With HSE, we obtain for the Li_{Ga}–Sn_{Ga} center in wurtzite GaN (P63mc, hexagonal) (charge 0, spin 1/2, about C1 symmetry, nucleus: N with 3 Ga at 1.94 to 1.95 Å and 1 Li at 2.34 Å, with the most spin) an isotropic ¹⁴N hyperfine coupling a of 28.5 MHz, an axial ¹⁴N hyperfine coupling b (A∥ = a + 2b) of 36.7 MHz, a quadrupole coupling eQVzz/h of ¹⁴N of 4.41 MHz, a field-gradient asymmetry η of 0.02, a net spin on the atom (in its Voronoi cell) of 0.792 electrons and a net s spin on the atom (in its PAW sphere) of 0.020 electrons.
With r²SCAN on HSE06 geometries, we obtain for the C_{N}–Si_{Al} center in wurtzite AlN (charge +1, spin 1/2, about Cs symmetry, nucleus: N with 4 Al at 1.88 to 1.91 Å, 3.02 Å from the atom with the most spin, mean of 2 alike) (remark: in a test radical the isotropic part was over 25% off the all-electron value) an isotropic ¹⁴N hyperfine coupling a of 5.90 MHz and an axial ¹⁴N hyperfine coupling b (A∥ = a + 2b) of 3.01 MHz.